First-principles data

Q: What does r2SCAN meta-GGA give for Sr₂YIn₃ (Cmmm, #65)?
A: The interband imaginary permittivity ε″ at 0.5 eV is 56, the interband imaginary permittivity ε″ at 0.75 eV is 29, the interband imaginary permittivity ε″ at 1 eV is 20, the interband imaginary permittivity ε″ at 1.25 eV is 18, the interband imaginary permittivity ε″ at 1.5 eV is 19 and the interband imaginary permittivity ε″ at 2 eV is 21.